According to r2SCAN meta-GGA, CsRbCu₂F₈ (I4̄) has a mean atomic volume of 16.4 Å3/atom. According to r2SCAN meta-GGA, FeAgZn4 (P4/mmm) has a magnetic moment on the iron atom of 2.90 μB. At the r2SCAN meta-GGA level, YPd₂AgGa₂ (P3̄m1) shows an unscreened Drude plasma energy of 6.10 eV, a minimum principal-axis bare plasma energy ħω_p,min of 5.39 eV, an energy of the lowest plasmon mode of 2.66 eV, a photon-energy span of the clear window above the plasmon of 0.00 eV, a −ε1/ε2 at 633 nm of 1.2 and an opaque-surface solar absorptance α_sol of 29 %. At the r2SCAN meta-GGA level, Ca5Mg3 (I4/mcm) shows a density of states at the Fermi energy of 0.90 per eV per atom. At the r2SCAN meta-GGA level, WFeB₄ (P6̄m2) shows a Re(ε) at 633 nm of 4.1 and an Im(ε) at 633 nm of 21. According to r²SCAN+rVV10, NiAuBi₄ (C2/c) has a Vzz at the Ni nucleus of 0.79 ×10²¹ V/m², a quadrupole asymmetry parameter for nickel of 0.45, an absolute value of the nuclear quadrupole coupling constant of nickel of 3.08 MHz and a highest pure quadrupole resonance frequency of nickel of 1.59 MHz. At the HSE06 hybrid DFT level, Sc₆CrS₈ (I4/mmm) shows a calculated electronic band gap of 0.00 eV. According to r2SCAN meta-GGA, Sc₂SnC (P6₃/mmc) has a 450 nm reflectance of 43 %, a 550 nm reflectance of 54 %, a 633 nm reflectance of 57 % and a 650 nm reflectance of 57 %. At the r²SCAN+U level, K₂NaMoF₆ (Fm3̄m) shows an average volume of potassium atoms by Bader partitioning of 19.9 Å³, an average volume of sodium atoms by Bader partitioning of 7.2 Å³, an average volume of molybdenum atoms by Bader partitioning of 12.3 Å³ and an average volume of fluorine atoms by Bader partitioning of 15.7 Å³. At the r²SCAN+rVV10 level, Ba2GaSbAs (P21/m) shows a heat of formation of -1.03 eV per atom. According to r2SCAN meta-GGA, Li₄PbO₄ (Cmcm) has an electron effective mass along a of 0.50 m0, an effective electron mass in the c direction of 0.50 m0 and an electron effective mass along the b axis of 0.63 m0. According to r²SCAN+U shifted to the HSE06 gap, Ca₃Mn₂Si₃O₁₂ (I4₁/a) has a refractive index perpendicular to the c axis at 589 nm of 1.89 and a c-axis refractive index at 589 nm of 1.88. At the r2SCAN meta-GGA level, Zr₃ZnAl₂ (P4/mmm) shows a closest Zr–Zn contact distance of 2.92 Å and a closest Zr–Al contact distance of 2.98 Å. At the r²SCAN+rVV10 shifted to the HSE06 gap level, BS (P3̄m1) shows a direct-transition absorption onset at α = 1 × 10⁴ cm⁻¹ of 4.33 eV, a calculated absorption threshold measured from the band-gap energy of 1.30 eV, a direct-transition absorption onset at α = 10 × 10⁴ cm⁻¹ of 4.69 eV, a coefficient of direct absorption for 589 nm light of 0.00 per μm and a photovoltaic efficiency limit of a 0.5 μm film from direct optical transitions of 0.0 %. According to r2SCAN meta-GGA, Mg₂AuGe (P4/mmm) has an imaginary dielectric function ε2 (interband only) at 3 eV of 8.0 and an imaginary dielectric function ε2 (interband only) at 5 eV of 3.9. According to r²SCAN+rVV10, Mo₂TeSe₃ (P6̄m2) has a heat of formation of -0.62 eV per atom.